LDA predicts that monoclinic ScCu<sub>2</sub>InO<sub>4</sub> [#12] (remark: doubtful) has a hole effective mass (harmonic mean over directions) of 3.547 m_e.